HgPdTl₂Cl₆ (C2/m, No. 12), (010) slab, 10.2 Å film | r2SCAN | γ_surf: 0.21 J/m^2
MgAu5Cu4 (P4/mmm), neutral Mg vacancy, 40-atom cell | r²SCAN+SOC | DOS near EF (about ±0.4 eV): 0.291 states/eV per atom
HgK₂SeTe (P2₁/m, No. 11), (010) slab, 9.1 Å film | HISS+SOC | computed smallest direct gap: 2.852 eV
Al₄Cu₃ (R3m, No. 160), (112̄0) slab, 6.8 Å film | PET-OMat-S (machine-learned potential) | γ_surf: 1.12 J/m^2
Al₂BaSi₂ (I4/mmm, No. 139), neutral Si vacancy, 25-atom cell, from the pure elements | HSE06 (remark: doubtful: it includes the strain energy of another functional's geometry) | defect formation enthalpy ΔHf: 1.03 eV
Sn₄AuSb₃ (Pmn2₁, No. 31) | HSE06 | computed energy gap: 0.00 eV
GaAl₂PAs₂ (Imm2, No. 44), (010) slab, 5.9 Å film | PBEsol | computed smallest direct gap: 0.631 eV
Ga₂Te₅ (I4/m, No. 87), Ti on the Te site (4-fold site), 1 in 40 | HSE06 | ΔE_sub: -1.02 eV
Ga₄PdSc₅ (P4/mmm, No. 123) | HSE06 | computed energy gap: 0.00 eV
YInSnBr6 (P312), (11-20) surface, 11.1 Å film | LDA | IP: 6.06 eV
ZnCaSi (P6₃/mmc, No. 194), (112̄0) slab, 8.4 Å film | PBEsol | IP: 3.63 eV
Li4CuCl5 (R3m), neutral Cl vacancy (site 4 of 5), 40-atom cell, from the pure elements | PBEsol | defect formation enthalpy ΔHf: 4.65 eV
Ti2Pt9In (P4/mmm), W substituting for Ti, 1 in 4 | PET-OMat-S (machine-learned potential) | ΔE_sub: 2.72 eV
PdTlF₃ (Pm3̄m, No. 221), neutral Tl-on-Pd antisite defect, 40-atom cell | r2SCAN | mean radial shift ⟨Δr⟩ of the defect's first neighbours (negative if inward): 0.220 Å | maximum atomic displacement in the host lattice: 0.548 Å
Ga₂FeZr₆ (P6̄2m, No. 189), neutral Ga vacancy, 27-atom cell | HSE06 | DOS near EF (about ±0.4 eV): 0.857 states/eV per atom
FeScRbCl₆ (P312, No. 149) | M11 | computed energy of the lowest unoccupied state relative to the highest occupied state: 10.36 eV | highest spin moment of any atom: 3.724 μ_B